We ran r²SCAN+rVV10 on a neutral Al atom on Si's site in Si(001)-(2×1):Cl (2.36 nm² cell) and found that its average Al-host bond distance d_avg (surface atomic layer) is 2.52 Å, its average Al–host bond length for Al in the second atomic layer is 2.46 Å, its mean length of the Al atom's bonds to the host (in the third atomic layer (between the dimer rows)) is 2.45 Å, its mean length of the Al atom's bonds to the host (in the third atomic layer (under a dimer row)) is 2.43 Å, its mean length of the Al atom's bonds to the host (in the fourth atomic layer (between the dimer rows)) is 2.44 Å and its mean length of the Al atom's bonds to the host (in the fourth atomic layer (under a dimer row)) is 2.41 Å.

We ran r²SCAN+rVV10 on a neutral Al atom on Ga's site in clean GaN(0001) with a 2×2 Ga-adatom reconstruction (1.05 nm² cell) and found that its mean length of the Al atom's bonds to the host (in an adatom's place) is 2.46 Å, its mean length of the Al atom's bonds to the host (in the top atomic layer (a site that bears an adatom)) is 2.04 Å, its mean length of the Al atom's bonds to the host (in the top atomic layer (a threefold site)) is 1.84 Å, its ⟨d(Al–host)⟩ for Al in atomic layer 3 is 1.88 Å and its mean length of the Al atom's bonds to the host (in the fifth atomic layer) is 1.89 Å.